Simulation summary

Within B3LYP-D4/C-PCM, the first intermediate in the aqueous cleavage of the Si-O bond of Si(CH3)(OH)2-OSiH3 (a cluster model of a low-k organosilicate) by H2F3⁻ (3 further explicit waters, etchant at 1 mol/L, associative path; at this point: adduct) is found to have a distance between the central Si and the leaving O of 1.665 Å, a silicon–fluorine distance in the new bond of 1.730 Å and a bond angle between the newly attached and departing groups of 92 degrees.
transition state 2 for aqueous-phase rupture of the Si–O bond by F⁻ in a Si(OH)3-OSi(OH)3 cluster representing SiO2 (6 further explicit waters, etchant at 1 mol/L, associative path; at this point: Si-O breaks) was studied in B3LYP-D4/C-PCM, where its distance between the central Si and the leaving O equals 2.361 Å and its magnitude of the imaginary vibrational frequency equals 88 cm⁻¹.
the intermediate in the aqueous cleavage of the Si-O bond of Si(OH)3-OSiH3 (a cluster model of SiO2) by F⁻ (6 further explicit waters, etchant at 1 mol/L, associative path; at this point: adduct) was studied in B3LYP-D4/C-PCM, where its distance between the central Si and the leaving O equals 1.776 Å, its silicon–fluorine distance in the new bond equals 1.725 Å and its bond angle between the newly attached and departing groups equals 178 degrees.
the transition state in the aqueous cleavage of the Si-O bond of Si(CH3)3-OSi(CH3)3 by water (3 further explicit waters, in pure water, direct path with no adduct; at this point: Si-O forms, Si-O breaks and 4 H transfers) was studied in B3LYP-D4/C-PCM, where its distance between the central Si and the leaving O equals 1.910 Å, its magnitude of the imaginary vibrational frequency equals 254 cm⁻¹, its Si-O distance (forming bond) equals 1.915 Å and its angle between the forming bond and the leaving-group bond equals 169 degrees.
Within B3LYP-D4/C-PCM, the first intermediate in the aqueous cleavage of the Si-O bond of Si(OH)3-OGe(OH)3 (a cluster model of SiGe's oxide) by water (helped by H3PO4) (3 further explicit waters, etchant at 1 mol/L, associative path; at this point: adduct) is found to have a distance between the central Si and the leaving O of 1.641 Å.
Within B3LYP-D4/C-PCM, the second transition state in the aqueous cleavage of the Si-O bond of Si(OH)F2-OSiH3 (a cluster model of SiO2) by HO2⁻ (keeping its O-O bond) (3 further explicit waters, etchant at 1 mol/L, associative path; at this point: Si-O forms) is found to have a distance between the central Si and the leaving O of 1.675 Å, a magnitude of the imaginary vibrational frequency of 62 cm⁻¹, a Si-O distance (forming bond) of 2.554 Å and an angle between the forming bond and the leaving-group bond of 177 degrees.
Within B3LYP-D4/C-PCM, the second transition state in the aqueous cleavage of the Si-O bond of SiF2-O in the ring SiF2O(SiH2O)2 (a cluster model of strained SiO2) by HF with H3O⁺ (3 further explicit waters, etchant at 1 mol/L, its parts already together, associative path; at this point: H transfer) is found to have a distance between the central Si and the leaving O of 1.867 Å and a magnitude of the imaginary vibrational frequency of 374 cm⁻¹.
the third transition state in the aqueous cleavage of the Si-O bond of Si(OH)3-OB(OH)2 (a cluster model of borosilicate glass) by HF2⁻ (3 further explicit waters, etchant at 1 mol/L, associative path; at this point: Si-O breaks) was studied in B3LYP-D4/C-PCM, where its distance between the central Si and the leaving O equals 2.247 Å and its magnitude of the imaginary vibrational frequency equals 121 cm⁻¹.
the first intermediate in the aqueous cleavage of the Si-O bond of Si(OSiH3)2F-OSiH3 (a cluster model of SiO2) by H3PO4 (3 further explicit waters, etchant at 1 mol/L, associative path; at this point: adduct) was studied in B3LYP-D4/C-PCM, where its distance between the central Si and the leaving O equals 1.644 Å.
Within B3LYP-D4/C-PCM, the intermediate in the aqueous cleavage of the Si-O bond of Si(OSi(OH)3)2F-OSi(OH)3 (a cluster model of SiO2) by OH⁻ (3 further explicit waters, etchant at 1 mol/L, associative path; at this point: adduct) is found to have a distance between the central Si and the leaving O of 1.724 Å.
the reaction intermediate for Si–O bond cleavage by OH⁻ in the SiO2 cluster model Si(OH)2F-OSiH3 in aqueous solution (1 further explicit water, etchant at 1 mol/L, associative path; at this point: adduct) was studied in B3LYP-D4/C-PCM, where its distance between the central Si and the leaving O equals 1.747 Å.
the intermediate in the aqueous cleavage of the Si-O bond of Si(OH)3-OAl(OH)3⁻ (a cluster model of a silicate of Al) by F⁻ (3 further explicit waters, etchant at 1 mol/L, associative path; at this point: adduct) was studied in B3LYP-D4/C-PCM (remark: continuum solvation is poor at so high a charge), where its distance between the central Si and the leaving O equals 1.629 Å, its silicon–fluorine distance in the new bond equals 1.894 Å and its bond angle between the newly attached and departing groups equals 89 degrees.
Within B3LYP-D4/C-PCM, the intermediate in the aqueous cleavage of the Si-O bond of Si(OH)-O at a corner of the prism Si6O9, on the edge between its two triangles, whose other corners bear H (a cluster model of SiO2) by OH⁻ (3 further explicit waters, etchant at 1 mol/L, associative path; at this point: adduct) is found to have a distance between the central Si and the leaving O of 1.690 Å.
transition state 1 of the Si(OH)F2-OSiH3 + NH2O⁻ reaction in water (Si–O scission, cluster model of SiO2) (3 further explicit waters, etchant at 1 mol/L, associative path; at this point: Si-O forms and 2 H transfers) was studied in B3LYP-D4/C-PCM, where its distance between the central Si and the leaving O equals 1.665 Å, its magnitude of the imaginary vibrational frequency equals 604 cm⁻¹, its Si-O distance (forming bond) equals 1.973 Å and its angle between the forming bond and the leaving-group bond equals 87 degrees.
Within B3LYP-D4/C-PCM, the third transition state in the aqueous cleavage of the Si-O bond of Si(OH)2F-OSi(OH)3 (a cluster model of SiO2) by acid hydrolysis with H3O⁺ (3 further explicit waters, etchant at 1 mol/L, associative path; at this point: H transfer) is found to have a distance between the central Si and the leaving O of 1.860 Å and a magnitude of the imaginary vibrational frequency of 497 cm⁻¹.
the second transition state in the aqueous cleavage of the Si-O bond of Si(OH)3-OSi(OH)3 (a cluster model of SiO2) by HO2⁻ (keeping its O-O bond) (3 further explicit waters, etchant at 1 mol/L, associative path; at this point: Si-O breaks) was studied in B3LYP-D4/C-PCM, where its distance between the central Si and the leaving O equals 2.319 Å and its magnitude of the imaginary vibrational frequency equals 181 cm⁻¹.